DFT results

Task: estimate the r2SCAN meta-GGA result for the (10-1) surface of Ti2VN3 (C2/m).
Answer: specific surface energy 1.49 J m⁻²

Q: What does r2SCAN meta-GGA give for a (10-1) slab of chopinite magnesium phosphate (P21/c)?
A: The specific surface energy is 0.85 J m⁻².

Task: estimate the r2SCAN+rVV10 result for the (0001) surface of AlB (R3m).
Answer: specific surface energy 0.94 J m⁻²

Task: estimate the r2SCAN meta-GGA result for the (110) surface of NiFe2O4 (P4122) (remark: may be polar).
Answer: specific surface energy 1.56 J m⁻²

Q: What does r2SCAN+rVV10 give for the (10-11) surface of 1T-MoS2 (P-3m1) (remark: perhaps lowered by a distortion)?
A: The specific surface energy is 0.35 J m⁻².

Q: What does r2SCAN meta-GGA give for a (110) slab of UDyO4 (Fd-3m)?
A: The specific surface energy is 1.14 J m⁻².

Task: estimate the r2SCAN+U result for a (100) slab of CoCuO2 (C2/m).
Answer: specific surface energy 0.69 J m⁻²

Q: What does r2SCAN meta-GGA give for a (001) slab of In3Hf2Sc7Sr2C3O2 (Pmm2)?
A: The specific surface energy is 0.37 J m⁻².

Q: What does r2SCAN meta-GGA give for a (110) slab of InAuZn14S16 (I-42m)?
A: The specific surface energy is 0.49 J m⁻².

Q: What does r2SCAN meta-GGA give for a (301) slab of Hg2Ag3Sc (P21/m)?
A: The specific surface energy is 0.80 J m⁻².

Q: What does r2SCAN meta-GGA give for the (100) surface of Mg3Al2Si3O12 (Ia-3d) (remark: may be polar)?
A: The specific surface energy is 1.94 J m⁻².

Q: What does r2SCAN meta-GGA give for the (112) surface of ZrPt8Si4 (I4/mmm)?
A: The specific surface energy is 0.88 J m⁻².

Task: estimate the r2SCAN meta-GGA result for a (310) slab of PtGe3O8 (C2/c).
Answer: specific surface energy 1.52 J m⁻²

Q: What does r2SCAN meta-GGA give for the (100) surface of Mg8Zn8Sn8Ge8AsN31 (P1) (remark: may be polar)?
A: The specific surface energy is 1.54 J m⁻².

Task: estimate the GGA-PBEsol result for a (21-30) slab of Sn2Rh3B (P6/mmm).
Answer: specific surface energy 1.60 J m⁻²

Task: estimate the r2SCAN+D4 result for a (20-1) slab of BiGeSe2I (C2/m).
Answer: specific surface energy 0.29 J m⁻²

Q: What does r2SCAN meta-GGA give for a (101) slab of AlBeZnPN4 (I-4) (remark: may be polar)?
A: The specific surface energy is 2.72 J m⁻².

Task: estimate the r2SCAN meta-GGA result for the (010) surface of SrY2Si3O10 (P-1).
Answer: specific surface energy 0.79 J m⁻²

Q: What does r2SCAN meta-GGA give for a (012) slab of V2Si4O13 (P1) (remark: may be polar)?
A: The specific surface energy is 1.30 J m⁻².

Task: estimate the r2SCAN meta-GGA result for a (11-20) slab of GaFe3Ta2As (R3m) (spin polarization neglected).
Answer: specific surface energy 2.45 J m⁻²

Q: What does r2SCAN+rVV10 give for a (110) slab of BeZn3S4 (Pmn21)?
A: The specific surface energy is 0.67 J m⁻².

Task: estimate the r2SCAN meta-GGA result for a (111) slab of Lu5Se6S2 (P4332).
Answer: specific surface energy 0.60 J m⁻²

Q: What does r2SCAN+rVV10 give for a (11-2) slab of (C6H10N2)Br2 (P-1)?
A: The specific surface energy is 0.26 J m⁻².

Q: What does r2SCAN meta-GGA give for a (130) slab of silver antimonate (Cmcm)?
A: The specific surface energy is 0.96 J m⁻².